Calculated properties

Formula  System  Theory  Remark  Surface stress σ_s parallel to the 5.04 Å side of the cell (+ tensile, − compressive) [N/m]  in-plane surface stress normal to the 5.04 Å lattice vector (positive = tensile) [N/m]  Absolute in-plane shear surface stress parallel to the 5.04 Å cell edge [N/m]
slab model of the tetragonal HfO2 (110) surface (P42/nmc, free-standing, 8 cation layers)  indices in the a, b, c = 3.6, 3.6, 5.2 Å setting, adsorbate-free  r2SCAN+rVV10  not checked against measurements; it may have no barrier to the lower form; only metastable  3.86  7.29  0.02